Simulation summary

At the r2SCAN with semicore states level, an O atom (bonded to 3 In and 1 Zn at 1.99 to 2.28 Å) (the lower in coupling of 2 such) in a-InGaZnO (In:Ga:Zn = 5:1:3) (melt-quench model no. 3, without defects) (remark: such values missed their lab check; a learned potential made the glass) shows a ¹⁷O quadrupole coupling constant (C_Q) of -2.74 MHz. At the RPBE//rev-vdW-DF2 level, cyclo[CCCCHCH(O)CH]_ads → cyclo[CCCCCH(O)CH]_ads + H_ads at the molybdenum (110) surface shows a reaction barrier measured from the adsorbed reactant of 0.84 eV. According to ωB97M-V//PBE0-D3(BJ), the gas-phase reaction Zr(NMe2)3(OiPr) → Zr(NMe2)3(OH) + propene (remark: not checked against measurements) has a reaction enthalpy at 298 K of 69.1 kJ/mol, a reaction Gibbs free energy at 298 K and 1 bar of 11 kJ/mol, a reaction Gibbs free energy at 500 K and 1 bar of -32 kJ/mol and a reaction Gibbs free energy at 700 K and 1 bar of -74 kJ/mol. At the r2SCAN+rVV10 level, the band of the rock of CH3 bonded to N (the 2nd highest in wavenumber of 3 such; 3 modes per cell) at the reacting site before the step O-H* + O-Hf(C5H5)(NMe2)2* → (O)2Hf(C5H5)(NMe2)* + HNMe2 (earlier: HfCp(NMe2)3 binds at O-H and loses NMe2 as HNMe2) on a-SiO2 surface at a coverage of 4.1 OH/nm² (A_cell = 1.5 nm²) (remark: such values missed their lab check in r2SCAN+rVV10; one small patch, and a learned potential made the glass) shows a harmonic vibrational frequency (intensity-weighted average) of 1157 1/cm and a harmonic band position after H → D exchange of 984 1/cm.